Calculated properties

We ran r2SCAN with HSE06 band edges on S vacancy in Ag2HgSiSe2S2 [Fmm2] (remark: further charges may be stable) and found that its (+2/0) CTL above the VBM is 0.42 eV and its (+2/0) CTL below the CBM is 0.64 eV.

When a Se antisite on the S site in monoclinic Si2Se3S [Cm, no. 8] (growth conditions most conducive to defect formation) is calculated with r2SCAN+rVV10 with HSE06 band edges, the charge-state 0 formation energy (EF at the VB maximum) is -0.02 eV.

When an isolated Al solute atom in awaruite (FeNi3) is calculated with r²SCAN (remark: it replaces Fe; with a chemical potential of -0.51 eV for the replaced atom), the solution enthalpy referenced to the pure solute element is -1.62 eV.

When the (110) face of stannite Cu2HgGeS4 [I-42m, no. 121] (outermost layer a half-occupied layer of Cu, subsurface S) is calculated with r²SCAN, the theoretical E_gap at the surface is 0.31 eV.

We ran r2SCAN+rVV10 with HSE06 band edges on O at the Br position in tetragonal K2SeBr6 (potassium hexabromoselenate) [P4/mnc, no. 128] (defect on 4e at 0, 0, 0.24, at the chemical potentials of the phases the host would decompose to) and found that its charge-state +1 formation energy (EF at the VB maximum) is 0.47 eV, its charge-state 0 formation energy (EF at the VB maximum) is 0.70 eV and its charge-state -1 formation energy (EF at the VB maximum) is 1.87 eV.

When Nd at the La position in orthorhombic BaLaAuSeS2 [Cmcm, no. 63] (growth conditions most conducive to defect formation) is calculated with r2SCAN+rVV10 with HSE06 band edges, the charge-state +2 formation energy (EF at the VB maximum) is 0.80 eV and the charge-state 0 formation energy (EF at the VB maximum) is 0.07 eV.

We ran r²SCAN on a vacancy–Zn defect pair (Vac_Al–Zn_Al) in α-aluminium oxide (remark: Zn_Al–v_Al can rearrange into a lower defect) and found that its (−1/−2) CTL above the VBM is 1.16 eV and its (−2/−3) CTL above the VBM is 1.35 eV.

When the (10-10) face of C14 MgCo2 (outermost layer Mg2Co, subsurface 2 Co) is calculated with r²SCAN, the atom-projected moment m of the Co atoms closest to the surface is 1.95 Bohr magnetons.

We ran r2SCAN with HSE06 band edges on O vacancy in alpha-PbO2-type GeO2 [Pbcn] (in the growth that favours it most) (remark: further charges may be stable) and found that its charge-state +2 formation energy (EF at the VB maximum) is -3.35 eV, its charge-state +1 formation energy (EF at the VB maximum) is -0.53 eV and its charge-state 0 formation energy (EF at the VB maximum) is 2.23 eV.

When the (100) face of monoclinic GeVTe6 [C2/m, no. 12] (outermost layer 2 Te, subsurface 2 Te and Te, from the bulk band edges) is calculated with r2SCAN+rVV10, the EA is 4.54 eV.

We ran r2SCAN with HSE06 band edges on Li at the Mg position in forsterite (magnesium orthosilicate) [Pnma, no. 62] (4a position (0, 0, 0), optimal growth conditions for forming this defect) (remark: further charges may be stable) and found that its charge-state 0 formation energy (EF at the VB maximum) is 1.41 eV and its charge-state -1 formation energy (EF at the VB maximum) is 3.28 eV.

We ran r²SCAN on the (010) face of orthorhombic AgB3O5 [Pna21, no. 33] (outermost layer BO, subsurface O) and found that its outward shift δz of outer B atoms with respect to mid-slab is 0.01 angstrom and its outward shift δz of outer O atoms with respect to mid-slab is 0.07 angstrom.

We ran r²SCAN on the (001) face of orthorhombic PdSn3 [Cmce, no. 64] (outermost layer 2 Sn (out of 3 Sn), subsurface 3 Sn, 2 Pd, 3 Sn, 3 Sn and 2 Pd) and found that its electron work function is 4.20 eV.

When Te at the As position in monoclinic Ca3Ge2As4 [P21/c, no. 14] (Wyckoff site 4e at 0.0, 0.56, 0.75, growth conditions giving the lowest defect formation energy) is calculated with r2SCAN with HSE06 band edges, the charge-state +1 formation energy (EF at the VB maximum) is 0.31 eV.

When the (101) face of monoclinic Na(H3PO4)(HSO4) [P21, no. 4] (outermost layer Na, subsurface H, from the bulk band edges) is calculated with HSE06, the EA is 1.03 eV.

When a Sb antisite on the Al site in cubic Al4Sb3As [P-43m, no. 215] is calculated with r2SCAN+rVV10 with HSE06 band edges (remark: further charges may be stable), the (+2/+1) CTL above the VBM is 0.43 eV, the (+2/+1) CTL below the CBM is 0.99 eV, the (+1/0) CTL above the VBM is 0.86 eV and the (+1/0) CTL below the CBM is 0.56 eV.